DFT results

| formula | symmetry | method | formation energy from the elements [eV per atom] |
|---|---|---|---|
| tetragonal Cu2La5Sb | I4/mcm | DFT-r2SCAN | -0.45 |
| orthorhombic Ga3Ru4Ge | Pmmm | DFT-r2SCAN | -0.32 |
| tetragonal AgCuSrGe2 | I-4m2 | DFT-r2SCAN | -0.35 |
| triclinic C17H9ClO3 | P-1 | r2SCAN+rVV10 | -0.14 |
| Ca3Zn8In | R3m | DFT-r2SCAN | -0.24 |
| La2TiIr4Ge3 | P-4m2 | DFT-r2SCAN | -0.91 |
| orthorhombic PbKCsO3 | Cmcm | DFT-r2SCAN | -1.37 |
| rhombohedral VTl2KCl6 | R-3 | r2SCAN+U+rVV10 | -1.52 |